DFT results

* gaseous Re(OH)2, name: dihydroxorhenium: ωB97M-V//ωB97X-D3(BJ) (remark: a ground state's spin is unsure) Re 6s character of the orbital vacated on vertical ionization 59 %, Re 5d character of the orbital vacated on vertical ionization 38 %, root-mean-square (RMS) radius of the orbital from which the electron is removed in vertical ionization 1.6 angstrom
* gaseous ReO(OMe), name: methoxooxorhenium: ωB97M-V//ωB97X-D3(BJ) Re 6s character of the orbital vacated on vertical ionization 55 %, Re 5d character of the orbital vacated on vertical ionization 38 %, O 2p character of the orbital vacated on vertical ionization 6 %, root-mean-square (RMS) radius of the orbital from which the electron is removed in vertical ionization 1.6 angstrom